* CoCp2 adsorbed on amorphous SiO2 with 4.1 OH per nm², coverage 0.69 per nm², intact: r2SCAN+rVV10 (remark: one small patch, and a learned potential made the glass; the surface is metastable, as it has a lower form) substrate deformation energy E_def,sub 0.13 eV, molecular deformation energy on adsorption 0.04 eV, E_int between the deformed adsorbate and surface -1.05 eV, non-local van der Waals contribution to the adsorption energy -0.50 eV
* monatomic H adsorbed on bare (100)-oriented silicon with p(2×2) dimer buckling, adsorbate loading of 0.85 per nm²: r2SCAN+rVV10 substrate deformation energy E_def,sub 0.46 eV, E_int between the deformed adsorbate and surface -3.75 eV, non-local van der Waals contribution to the adsorption energy -0.01 eV, change in zero-point energy upon adsorption 0.21 eV, harmonic wavenumber of the highest-frequency adsorbate mode 2128 cm-1